Compound; Case; Method; Remark; Result
α-cristobalite SiO₂(101) slab bearing 4.9 single silanols (≡Si-OH) per square nanometer of surface; "band of the O-H stretch of weakly hydrogen-bonded OH bonded to Si (the higher in wavenumber of 2 such; 4 modes per cell) at the reacting site after the step O-H* + MoOCl4 → O-MoOCl3* + HCl, 1.6 nm² cell"; r²SCAN+rVV10; the product may have lower forms; "average interatomic distance in the bonds that stretch 0.964 Å; bond-projected interatomic force constant in Cartesian coordinates 48.6 eV/Å²; hydrogen-bond length from H to Cl or O 2.53 Å"
(110)-oriented silicon with hydrogen surface termination outside the reaction site; "band of the symmetric Si-Cl stretch of Cl bonded to Si (mixed with the Si-Si stretch of Si bonded to three Cl and Si; one mode per cell) at the reacting site after the step SiHCl3(g) → SiCl3* + H* (at two bonded surface atoms (bare Si and bare Si)), 1.3 nm² cell"; rev-vdW-DF2; the product may have lower forms; average interatomic distance in the bonds that stretch 2.070 Å